beta-Si3N4 [P63/m], Mg on Si's site, charge -1, spin 1/2, about Cs symmetry, nucleus: N with 2 Si at 1.74 Å and 1 Mg at 2.01 Å, with the most spin; DD-PBE0 on HSE06 geometries; isotropic ¹⁴N hfcc: 23.1 MHz; b(¹⁴N) in A∥ = a + 2b: 36.0 MHz; ¹⁴N NQCC: 4.97 MHz; integrated spin magnetization in the atom's Voronoi volume: 0.743 electrons
gallium nitride, Ga vacancy, charge -2, spin 1/2, about Cs symmetry, nucleus: N with 4 Ga at 1.94 to 1.96 Å, 2.97 Å from the atom with the most spin, mean of 2 alike; r2SCAN on HSE06 geometries (remark: in a test radical the isotropic part was over 25% off the all-electron value); isotropic ¹⁴N hfcc: 5.30 MHz; b(¹⁴N) in A∥ = a + 2b: 2.15 MHz